Calculated properties

crystal & functional & remark & adatom–Ru bond length (shortest) at the lowest-barrier diffusion transition state [Å] & z$_{TS}$ − z$_{top}$(clean) for the lowest-barrier hop [Å] & q$_{Bader}$ at the saddle point of the easiest hop [e] & magnitude of the adatom's Hirshfeld spin moment at the transition state of the lowest-barrier hop [μB] \\
\hline
Cu monomer on Ru(0001) with a quarter of the first-layer atoms replaced by Sn & DFT-PBEsol & the added element's arrangement is assumed & 2.35 & 1.59 & 0.03 & 0.00 \\